TaNbTe₈ (P422, #89) by LDA (remark: doubtful: the cell and its end members may not have kept one structure) -> energy relative to the composition-weighted average of NbTe₄ and TaTe₄ in their P4/mcc forms -0.161 meV/atom